DFT results

[HSE06, as a correction to r²SCAN+rVV10] GeWO4 [C2/m], (20-1) facet, against: TiO2: IP_HSE06 = 4.64 eV, HSE06 electron affinity = 3.56 eV
[HSE06, as a correction to r²SCAN+rVV10] Li2ZnSiSe4 [Pmn2_1], (010) facet, against: water: IP_HSE06 = 5.89 eV, HSE06 electron affinity = 2.87 eV
[HSE06, as a correction to r²SCAN+rVV10] Rb2LiAlAs2 [Cmce], (010) facet: IP_HSE06 = 1.70 eV, HSE06 electron affinity of the most stable surface = -0.61 eV
[HSE06, as a correction to r²SCAN+rVV10] CsGeBr3 [Cmc2_1], (100) facet (remark: about 0.9 eV less on a face of like energy): IP_HSE06 = 4.98 eV, HSE06 electron affinity = 3.58 eV
[HSE06, as a correction to r²SCAN+rVV10] In(NO3)(OH)F [C2/m], (001) surface, atoms: as cut: IP_HSE06 = 9.64 eV, HSE06 electron affinity = 4.46 eV
[HSE06, as a correction to r²SCAN+rVV10] Pb3Ti2O7 [Cmc2_1], (100) facet, against: water: IP_HSE06 = 5.09 eV, HSE06 electron affinity = 1.67 eV
[HSE06, as a correction to r²SCAN+U+rVV10] NiMo2O7 [P-1], (010) facet: IP_HSE06 = 9.73 eV, HSE06 electron affinity of the most stable surface = 6.40 eV
[HSE06, as a correction to r²SCAN] TlNb3O8 [Immm], (010) facet, against: water: IP_HSE06 = 6.40 eV, HSE06 electron affinity = 3.09 eV
[HSE06, as a correction to r²SCAN+rVV10] In4AsP3 [P-43m], (110) facet: IP_HSE06 = 5.48 eV, HSE06 electron affinity of the most stable surface = 4.16 eV
[HSE06, as a correction to r²SCAN+rVV10] BiInF8 [C2/c], (001) facet: IP_HSE06 = 12.28 eV, HSE06 electron affinity of the most stable surface = 7.18 eV
[HSE06, as a correction to r²SCAN+rVV10] Pb2UO5 [P2_1/c], (001) facet (remark: a learned potential puts a cut that couldn't be used 0.14 J/m² lower): IP_HSE06 = 5.11 eV, HSE06 electron affinity = 1.98 eV
[HSE06, as a correction to r²SCAN+rVV10] WO3 [Pnma], (010) facet: IP_HSE06 = 9.75 eV, HSE06 electron affinity of the most stable surface = 7.06 eV [lab value: WO3 (P21/c): electron affinity 6.4 eV]
[HSE06, with the vacuum from r²SCAN+rVV10] TlGaCl6 [P2_12_12], (001) facet: IP_HSE06 = 9.15 eV, HSE06 electron affinity of the most stable surface = 7.05 eV
[HSE06, as a correction to r²SCAN+rVV10] Cs2Cu2TiGeO6 [P21/m], (10-2) surface (remark: about 0.3 eV more on a face of like energy): IP_HSE06 = 5.05 eV, HSE06 electron affinity of the most stable surface = 1.52 eV
[HSE06, as a correction to r²SCAN+rVV10] hexagonal Dy(OH)3, (10-10) facet, against: GaAs (remark: 4f levels left out): IP_HSE06 = 6.58 eV, HSE06 electron affinity = 1.04 eV
[HSE06, as a correction to r²SCAN+rVV10] Cs2LiAlAs2 [Ibam], (010) facet: IP_HSE06 = 1.62 eV, HSE06 electron affinity of the most stable surface = -0.51 eV